Task: estimate the HSE06-D3(BJ)//r2SCAN+rVV10 result for the reaction Si2H5* + H* → SiH2* + SiH4(g) (elimination from an adsorbed fragment; the group's SiH3 leaves with the other site's H, and its Si atom bonds to that site) at neighbouring atoms of two dimers in one row (Ge-Si2H5 and Ge-H) on Ge(001)-(2×1) with all other surface sites capped by H (A = 2.56 nm² per surface cell) (remark: not checked against measurements).
Answer: overall reaction energy, products separated 1.19 eV, reaction energy with products still adsorbed 0.91 eV and desorption energy of the gas-phase product 0.28 eV

Task: estimate the rev-vdW-DF2 result for the CC(O)CHC(CF$_{2}$)O* → CC(O)CHC(CF)O* + F* step on the (001) face of Al/Cu-terminated η2-CuAl, indexed with b < c < a (remark: not checked against measurements; the surface itself rearranges).
Answer: energy change of the surface reaction, each species adsorbed on its own -1.58 eV